First-principles data

RbCrP₂Se₄S₃ (space group C2, no. 5) by r2SCAN+rVV10 -> VBM-referenced center of mass of the occupied Se 4p partial DOS -2.21 eV, number of 3p electrons per sulfur atom in filled states 4.5, VBM-referenced center of mass of the occupied S 3p partial DOS -3.01 eV
ordered Ni₂Ge₀.₅Si₀.₅ (space group Pnma, no. 62) by r²SCAN -> imaginary dielectric function ε_2 (interband only) at 3 eV 12, imaginary dielectric function ε_2 (interband only) at 5 eV 10